Ti2GaN (R-3m, No. 166), shear strain of +1.5% between the [1-100] and [0001] directions by DFT-PBEsol (remark: without LO-TO splitting) → highest optical phonon frequency at Γ 617 1/cm